Compound, Symmetry, Functional, Volume [Å³/atom]
Ti4AgCu, P4/mmm, EAM (force field), 16.8